Computed values

BiOBr (space group P4/nmm), on the lattice of BiOCl; PBE+D3(BJ); average nearest-neighbour interatomic distance 2.580 Å; mean bond length between the Br site and its 18 nearest neighbours 3.457 Å
AlInO3 (space group R3c), +1% biaxial (11-20) strain at constant perpendicular cell length; DFT-PBEsol; average nearest-neighbour interatomic distance 1.944 Å; shortest O–neighbor distance in the first coordination shell 1.897 Å; distance from oxygen to the furthest atom in its first coordination sphere 2.291 Å
HfTi3 (space group P-6m2), on the lattice of HfZr3; DFT-PBEsol; average nearest-neighbour interatomic distance 3.085 Å; mean bond length between the Ti site and its 12 nearest neighbours 3.145 Å
Al2Cs2Br3Cl3 (space group Fmm2), in the unit cell of Cs2Tl2Br3Cl3; DFT-PBEsol (remark: doubtful: a control may not isolate what it is meant to, or may not be quite as described); average nearest-neighbour interatomic distance 2.665 Å
CuLiAg2Lu4S8 (space group Cm), -2.25% biaxial (001) strain at constant perpendicular cell length; DFT-PBEsol; average nearest-neighbour interatomic distance 2.382 Å; shortest Ag–neighbor distance in the first coordination shell 2.382 Å; distance from silver to the furthest atom in its first coordination sphere 2.510 Å
TaW2Nb (space group P2/m), -2.4% biaxial (001) strain at constant perpendicular cell length; DFT (r2SCAN); average nearest-neighbour interatomic distance 2.734 Å; shortest W–neighbor distance in the first coordination shell 2.733 Å; distance from tungsten to the furthest atom in its first coordination sphere 2.794 Å
WReS2Se2 (space group P-6m2), [1-100] axis strained by +2%, remaining dimensions unchanged; PBE+D3(BJ); average nearest-neighbour interatomic distance 2.471 Å; shortest W–neighbor distance in the first coordination shell 2.413 Å; distance from tungsten to the furthest atom in its first coordination sphere 2.426 Å
GeSi9C2 (space group Pm), [100] axis strained by +2%, remaining dimensions unchanged; DFT-PBEsol; average nearest-neighbour interatomic distance 2.097 Å; shortest C–neighbor distance in the first coordination shell 1.922 Å; distance from carbon to the furthest atom in its first coordination sphere 2.063 Å
Sn2Pt2YGd (space group R3m), in the unit cell of GdYPt2Bi2; DFT-PBEsol; average nearest-neighbour interatomic distance 2.873 Å; mean bond length between the Sn site and its 4 nearest neighbours 2.887 Å
klockmannite CuSe (space group P63/mmc), +2.4% uniaxial strain along [0001], other dimensions held; DFT-PBEsol; average nearest-neighbour interatomic distance 2.361 Å; shortest Cu–neighbor distance in the first coordination shell 2.291 Å; distance from copper to the furthest atom in its first coordination sphere 2.486 Å
ZrW2C3 (space group P-3m1), in the unit cell of Hf2ZrC3; DFT-PBE; average nearest-neighbour interatomic distance 2.305 Å; mean bond length between the W site and its 6 nearest neighbours 2.293 Å
Zn2SeTe (space group P2/m), on the lattice of Mn2SeTe; DFT (r2SCAN); average nearest-neighbour interatomic distance 2.817 Å; mean bond length between the Zn site and its 6 nearest neighbours 2.822 Å